At the r2SCAN level, BaPt2InGa [No. 129] shows an interband imaginary permittivity ε″ at 3 eV of 8.9 and an interband imaginary permittivity ε″ at 5 eV of 5.6.

According to HSE06, K3CdMn2F9 [No. 164] has a computed band gap E_g of 4.19 eV.